DFT results

Formula; Space group; System; Method; Result
HfLaO6Sb; P312; -; LDA; lowest ω_opt(Γ) (< 0 if imaginary) 92.44 cm^-1
alpha-krypton difluoride; -; P = 2 GPa; r²SCAN+D3(BJ); lowest ω_opt(Γ) (< 0 if imaginary) 168.0 cm^-1
Pt3Rb2S4; Fmmm; (001) in-plane biaxial strain of -3%, no out-of-plane cell relaxation; PBEsol; "lowest ω_opt(Γ) (< 0 if imaginary) 61.02 cm^-1; average ε_∞ 6.723; isotropically averaged refractive index n(λ → ∞) 2.593"
FeMo3V4; P4/mmm; -; SevenNet-0 (machine-learned potential); lowest ω_opt(Γ) (< 0 if imaginary) 40.22 cm^-1